Q: What does DFT (r2SCAN) give for the sodium copper oxide NaCuO [I4/mmm, tetragonal]?
A: The ρ is 3.82 g/cm³, the ΔE vs. competing phases is -50 meV atom⁻¹ and the cohesion energy is 3.71 eV per atom.

Q: What does DFT (r2SCAN) give for the potassium chromium sulfide K3Cr11S18 [C2/m, monoclinic]?
A: The ρ is 3.48 g/cm³, the ΔE vs. competing phases is -3 meV atom⁻¹ and the cohesion energy is 4.11 eV per atom.